{"compound": "tetragonal MoNb2Hf", "space_group": "P4/mmm", "method": "PET-MAD-S 1.6 (machine-learned potential)", "bulk modulus K [GPa]": 132}
{"compound": "cubic CoMoNbTi", "space_group": "F-43m", "method": "SOGGA", "near-Fermi-level density of states (DOS, window half-width ≈ 0.4 eV) [states/eV per atom]": 0.728}
{"compound": "InSrP", "system": "(100) surface slab, roughly 7 angstroms thick, using the ordered phase's crystallographic axes, outermost strontium atoms replaced by barium", "method": "WC", "calculated band gap [eV]": 0.0}
{"compound": "monoclinic MoAs2", "space_group": "C2/m", "system": "(010) face, film 9.8 angstroms in thickness", "method": "PBEsol", "vacuum work function [eV]": 4.7}
{"compound": "monoclinic Ga3Y5Ge", "space_group": "Cm", "method": "r2SCAN", "heat of formation [eV/atom]": -0.8}
{"compound": "tetragonal Zn3Cu2Ni", "space_group": "P4/mmm", "method": "LDA", "near-Fermi-level density of states (DOS, window half-width ≈ 0.2 eV) [states/eV per atom]": 0.329}
{"compound": "trigonal In2AgNi2", "space_group": "P-3m1", "system": "(11-20) face, film 8.6 angstroms in thickness", "method": "HSE06", "remark": "doubtful: it includes the strain energy of another functional's geometry", "surface energy [J/m^2]": 1.0}
{"compound": "rhombohedral Ge2O3", "space_group": "R-3", "system": "nanosheet, 2 monolayers", "method": "mBEEF", "direction-averaged hole mass m_h (harmonic mean) [mₑ]": 1.612}
{"compound": "rhombohedral Hg3CdSe3Te", "space_group": "R3m", "method": "Stillinger-Weber (force field)", "G_VRH [GPa]": 19.70, "Hill-averaged Young's modulus [GPa]": 52.17, "C11 [GPa]": 77.88, "C12 [GPa]": 36.12, "C13 [GPa]": 33.80, "C33 [GPa]": 81.30}
{"compound": "trigonal HfSTe", "space_group": "P3m1", "system": "nanosheet, number of layers: 1", "method": "HSE06+D3(BJ)", "remark": "doubtful", "conduction band minimum below the vacuum level [eV]": 4.4}
{"compound": "tetragonal Sc5Se4", "space_group": "I4/m", "method": "BEEF-vdW", "near-Fermi-level density of states (DOS, window half-width ≈ 0.4 eV) [states/eV per atom]": 0.864}
{"compound": "SnPS3", "system": "Tl-for-Sn substitution in a sheet, dopant: Tl, 25%", "method": "SCAN", "remark": "doubtful", "VBM depth below vacuum [eV]": 5.7}
{"compound": "tetragonal Cu2AgAu3", "space_group": "P4/mmm", "system": "(110) face, film 8.0 angstroms in thickness", "method": "HSE06", "remark": "doubtful: it includes the strain energy of another functional's geometry", "surface energy [J/m^2]": 1.1}
{"compound": "GaAlP2", "space_group": "R-3m", "system": "(11-20) surface, 3.8 Å film", "method": "HSE06", "average nearest-neighbor distance [Å]": 2.242, "distance between the top and bottom atomic planes of the slab [Å]": 2.527, "shortest nearest-neighbor distance [Å]": 2.196}
{"compound": "monoclinic SnAl2GaRhSc3Ge", "space_group": "Pm", "method": "rev-vdW-DF2", "near-Fermi-level density of states (DOS, window half-width ≈ 0.4 eV) [states/eV per atom]": 0.372}
{"compound": "D022 Al3Nb", "space_group": "I4/mmm", "system": "Co-for-Nb substitution, 1 out of 9", "method": "SCAN+rVV10", "near-Fermi-level density of states (DOS, window half-width ≈ 0.4 eV) [states/eV per atom]": 0.203}
{"compound": "rhombohedral Al3InBAs5", "space_group": "R3m", "system": "(11-20) face, film 3.9 angstroms in thickness", "method": "HISS", "conduction band minimum below the vacuum level [eV]": 3.6}
{"compound": "monoclinic Zr2HfS2Te4", "space_group": "Cm", "method": "r2SCAN+D3(BJ)", "volume [Å^3/atom]": 29}
{"compound": "ilmenite SnCdO3", "system": "Si-for-O substitution, 1 out of 24", "method": "r2SCAN+D3(BJ)", "substitution energy [eV]": 6.1}
{"compound": "Hf4ZnN2", "space_group": "P21/m", "system": "neutral Zn vacancy, 28-atom cell", "method": "r2SCAN", "mean radial shift ⟨Δr⟩ of the defect's first neighbours (negative if inward) [Å]": -0.112, "largest displacement magnitude among host-lattice atoms [Å]": 0.227}
{"compound": "WNb", "system": "(111) surface slab, ~7 Å thick", "method": "LDA", "near-Fermi-level density of states (DOS, window half-width ≈ 0.2 eV) [states/eV per atom]": 1.102}
{"compound": "triclinic Zn4Ag4Au5", "space_group": "P-1", "system": "neutral Ag-on-Au antisite defect (next to 3 Ag, 4 Au and 5 Zn), supercell of 26 atoms", "method": "r2SCAN", "mean radial shift ⟨Δr⟩ of the defect's first neighbours (negative if inward) [Å]": 0.003, "largest displacement magnitude among host-lattice atoms [Å]": 0.055}
{"compound": "monoclinic CuNaRbSb", "space_group": "P21/m", "method": "MACE-MPA-0 (machine-learned potential)", "volume [Å^3/atom]": 30}
{"compound": "tetragonal SnGaMg5", "space_group": "P4/mmm", "system": "Zn-for-Ga substitution, 1 out of 8", "method": "r2SCAN", "remark": "doubtful", "near-Fermi-level density of states (DOS, window half-width ≈ 0.4 eV) [states/eV per atom]": 0.250}
{"compound": "monoclinic Ga2S3", "space_group": "Cc", "method": "TPSS", "optical transition energy (median) [eV]": 6.018}
{"compound": "trigonal Co6HfGe4Si2", "space_group": "P312", "method": "LDA", "remark": "doubtful: the cells may differ in a second way, such as a distortion that only some of them made, so their differences needn't come from the stated change", "near-Fermi-level density of states (DOS, window half-width ≈ 0.4 eV) [states/eV per atom]": 0.670}
{"compound": "orthorhombic Cd3Mg2STe4", "space_group": "Imm2", "method": "r2SCAN", "CBM effective mass [mₑ]": 0.16}
{"compound": "MgLa3AlS7", "space_group": "P63", "system": "P substituting for S (site 3 of 3), 1 in 14", "method": "r2SCAN+rVV10", "substitution energy [eV]": 3.2}
{"compound": "cubic AlY3O", "space_group": "Pm-3m", "method": "LDA", "near-Fermi-level density of states (DOS, window half-width ≈ 0.4 eV) [states/eV per atom]": 0.569}
{"compound": "monoclinic Al5InSc6", "space_group": "C2/m", "system": "Ga-for-Al substitution (site 3 of 3), 1 out of 10", "method": "PBEsol", "substitution energy [eV]": -0.3}
{"compound": "trigonal PtSrTeO6", "space_group": "P312", "method": "r2SCAN", "CBM effective mass [mₑ]": 2.55}
{"compound": "tetragonal Al2In2AsSb3", "space_group": "P-4m2", "system": "neutral As-on-Sb antisite defect (next to 4 In), supercell of 32 atoms", "method": "SCAN+rVV10", "calculated energy of the lowest unoccupied state relative to the highest occupied state [eV]": 0.189}